Calculated properties

tetragonal Y4Zn4AlPb in P4/m, tetragonal
functional: DFT (r2SCAN)
density: 6.313 g/cm^3
average nearest-neighbour interatomic distance: 2.760 angstrom
unit-cell parameter a: 7.063 angstrom
unit-cell edge length c: 4.489 angstrom
average distance from Pb to its 4 nearest neighbors: 2.903 angstrom
average distance from Al to its 4 nearest neighbors: 2.693 angstrom

tetragonal HfSnTe2 in P4mm, tetragonal
functional: r2SCAN+rVV10
density: 8.723 g/cm^3
average nearest-neighbour interatomic distance: 3.043 angstrom
average distance from Hf to its 9 nearest neighbors: 3.077 angstrom
average distance from Sn to its 9 nearest neighbors: 3.092 angstrom